DFT results

1. monoclinic ordered Sn$_{0.3}$Ge$_{0.4}$Si$_{0.3}$ (space group Cm, monoclinic): optB88-vdW (remark: doubtful: it includes the strain energy of another functional's geometry) ΔE$_f$ 0.1 eV atom⁻¹